Calculated properties

TASK gives substitutional N on an O site near the amorphous Al$_{2}$O$_{3}$/amorphous InGaZnO$_{4}$ interface (distance to interface 2 = 2.6 Å, in a-Al$_{2}$O$_{3}$, Al coordination number 2) (remark: one site in one model; one charge is only metastable; the glass itself may hold the carrier; not converged with the cell's size; its depth differs with its charge; the same calculation in HSE06 missed its lab check) a defect level (+3/+2) above E$_{V}$ of a-InGaZnO$_{4}$ of -0.35 eV.

HISS predicts that N on O's site with added F near the interface of amorphous SiO2 on amorphous InGaZnO4 (1.3 Å into the amorphous InGaZnO4 from interface 1) (remark: one site in one model; the glass itself may hold the carrier; includes a wider rearrangement of the stack; an unsure charge correction; its depth differs with its charge; the same calculation in HSE06 missed its lab check) has a defect level (+2/-1) above E$_{V}$ of a-InGaZnO$_{4}$ of 3.19 eV and a defect level (+2/-2) above E$_{V}$ of a-InGaZnO$_{4}$ of 3.16 eV.

HSE06 predicts that O interstitial near the amorphous HfO$_{2}$/amorphous InGaZnO$_{4}$ interface (site 1.1 Å deep on the a-InGaZnO$_{4}$ side of interface 1, coordination 1 Hf + 1 O + 1 Zn for q = +2, 2 In + 1 Zn for q = -2) (remark: one site in one model; the glass itself may hold the carrier; includes a wider rearrangement of the stack; the defect moves or rebonds away from this site; not converged with the cell's size; this method missed its lab check) has a defect level (-1/-2) above E$_{V}$ of a-InGaZnO$_{4}$ of 1.77 eV, an E$_{C}$ − E$_{t}$ (-1/-2, a-InGaZnO$_{4}$) of 0.86 eV, a defect level (-1/-2) above E$_{V}$ of a-HfO$_{2}$ of 1.51 eV and an E$_{C}$ − E$_{t}$ (-1/-2, a-HfO$_{2}$) of 4.05 eV.